Simulation summary

[PET-OMAD-S (machine-learned potential)] AlInSc2N4 (R-3m, No. 166), -0.75% (0001) biaxial strain: average volume per atom = 10.7 A^3/atom
[DFT (PBEsol)] Cu2RhIr (P4mm, No. 99) (remark: without LO-TO splitting): highest optical phonon frequency at Γ = 256 cm⁻¹
[sX-LDA] CuZnBa4O6 (C2/m, No. 12): calculated band-gap energy = 2.35 eV
[r2SCAN meta-GGA] AgAuZnGeTe4 (I-4) (remark: without LO-TO splitting): highest optical phonon frequency at Γ = 210 cm⁻¹